Simulation summary

When the vacancy (VSi) in c-silicon (charge state 0) is calculated with DFT-r2SCAN (remark: such values missed their lab check; the ground state's spin is unsure; the neighbour's shift is probably too high; one k-point can split like atoms by about 0.3 eV; the frozen core may make Si's shifts 10 to 20% too large), the initial-state Si 2p core-level binding energy shift relative to the pristine crystal, averaged over 3 atoms at 2.1 Å from the defect center (lower value of 2 inequivalent site types at that distance) is 0.35 eV, the Si 2p BE shift vs. defect-free bulk in the initial-state approximation (single atom 2.1 Å from the defect centre, higher-valued of 2 environments at this distance) is 0.53 eV, the initial-state Si 2p core-level shift (CLS) in binding energy vs. pristine bulk, mean over 4 atoms 3.6 Å from the defect centre is 0.23 eV, the initial-state Si 2p core-level shift (CLS) in binding energy vs. pristine bulk, mean over 4 atoms 3.8 Å from the defect centre is -0.06 eV and the initial-state Si 2p core-level shift (CLS) in binding energy vs. pristine bulk, mean over 4 atoms 3.9 Å from the defect centre is -0.11 eV.